- a single Hf adatom at a B step (with a triangular microfacet) of Cu(111): DFT-PBEsol (remark: the same calculation in r2SCAN+rVV10 missed its lab check on barriers; the adatom is metastable, as it's lower once it enters or rearranges the surface) upper-terrace diffusion barrier (hopping) 0.056 eV, barrier to adatom hopping along the ascending step edge, on the lower terrace side 0.224 eV, barrier for adatom descent by rolling over the step edge, from the upper-edge site 1.165 eV, ΔE_ES for the hopping mechanism, E_TS(descent) − E_TS(terrace) 1.108 eV, activation energy for step descent via the exchange mechanism, starting at the upper edge 0.053 eV, saddle-point energy for step descent by exchange relative to the terrace-diffusion saddle point -0.003 eV